First-principles data

Formula; Symmetry; System; Functional; Remark; Result; experiment
monoclinic yttrium disilicide; C2/m; -; r2SCAN meta-GGA; -; "density 4.055 g/cm³; mean distance to the nearest neighbour 2.554 Å; lattice constant a 10.41 Å; lattice constant b 3.865 Å; lattice constant c 6.065 Å; β of the conventional cell 103.2 °"; YSi2 (phase not stated): density = 4.35 g/cm³ (pycnometry)
cubic Mn2CoIn; F-43m; +2.4% equibiaxial strain in (001); DFT (PBEsol); doubtful; "density 8.721 g/cm³; mean distance to the nearest neighbour 2.600 Å; shortest distance from Co to its first shell of neighbours 2.600 Å; longest distance from Co to its first shell of neighbours 2.600 Å; strain normal to the (001) plane -2.895 %"; -
rhombohedral RbYSe2; R-3m; -; DFT (PBEsol); -; "density 4.655 g/cm³; mean distance to the nearest neighbour 2.995 Å; lattice constant a 4.172 Å; lattice constant c 23.59 Å; mean distance from the Y site to its 6 nearest neighbours 2.865 Å"; -
PbAu2SiS4; I222; -; HSE06 hybrid DFT; -; "density 6.207 g/cm³; mean distance to the nearest neighbour 2.289 Å; lattice constant a 6.209 Å; lattice constant b 7.232 Å; lattice constant c 9.025 Å; mean distance from the Pb site to its 4 nearest neighbours 2.920 Å"; -
tetragonal Ni5Al; P4/mmm; -; DFT (PBEsol); -; "density 8.186 g/cm³; mean distance to the nearest neighbour 2.410 Å; lattice constant a 2.877 Å; lattice constant c 7.851 Å; mean distance from the Ni site to its 10 nearest neighbours 2.452 Å"; -
monoclinic AgInTeSe; Pc; P1 site ordering, fraction of unlike pairs = 50%; HSE06 hybrid DFT; -; "density 5.717 g/cm³; mean distance to the nearest neighbour 2.676 Å; lattice constant a 7.639 Å; lattice constant b 8.985 Å; lattice constant c 7.641 Å; β of the conventional cell 108.0 °"; -
rhombohedral Hg4SiGe3; R3m; -; r2SCAN meta-GGA; -; "density 8.236 g/cm³; mean distance to the nearest neighbour 2.528 Å; lattice constant a 3.892 Å; lattice constant c 48.34 Å; mean distance from the Hg site to its 4 nearest neighbours 2.811 Å"; -
orthorhombic CrFe; Pmma; -; DFT (PBEsol); -; "density 8.478 g/cm³; mean distance to the nearest neighbour 2.409 Å; lattice constant a 3.965 Å; lattice constant b 2.524 Å; lattice constant c 4.221 Å; mean distance from the Cr site to its 12 nearest neighbours 2.468 Å"; -